First-principles data

Task: estimate the HSE06 (relaxed in HSE06) result for an O vacancy in amorphous InGaZnO4 (168-atom sample no. 7, Fermi level at the conduction band minimum, against ½O2) (remark: a learned potential made the glass; not checked against measurements; corrected for the glass's own relaxation).
Answer: lowest formation energy plus long-range migration barrier (charge +2) 3.42 eV

Task: estimate the r2SCAN+rVV10 result for Ru/Pd(2 ML)/Mo(110) (single adatom, pseudomorphic film) (remark: this method missed its lab check on metal adatoms; the added element's arrangement is assumed; one such structure, met by chance).
Answer: adsorption energy from the free atom, once it has entered or rearranged the surface -4.730 eV

Q: What does transition-state theory on r2SCAN+rVV10 give for the reaction O-H* + HfCp2Me2 → O-Hf(C5H5)Me2* + CpH (HfCp2Me2 = bis(cyclopentadienyl)dimethylhafnium) on amorphous HfO2 surface bearing 6.7 OH groups per nm² (surface cell area 1.19 nm², p = 10 Pa) (remark: this method missed its lab check on sticking probabilities; one patch of a glass that a learned potential made; with estimated vibrations)?
A: The log10 of the prefactor of the reaction from the adsorbed state in s⁻¹ (250 °C) is 11.3 and the log10 of the rate constant of the reaction from the adsorbed state in s⁻¹ (250 °C) is 0.0.

Q: What does r2SCAN on rescaled PBEsol geometries give for a substrate-free layer, 0.79 nm thick, parallel to the (0001) plane of cobalt (space group P6_3/mmc, No. 194) (4-atomic-layer film with current flowing along [1-100] at 300 K) (remark: not checked against measurements; a lower magnetic state may have been missed)?
A: The ballistic conductance per width is 10.3 G₀/nm, the ballistic conductance per cross-sectional area is 1.00 ×10¹⁵ S/m², the ratio to the bulk's ballistic conductance per area is 0.973, the ratio to the bulk's conductivity (at the same constant relaxation time) is 1.17 and the share of the ballistic conductance in the majority spin channel is 54 %.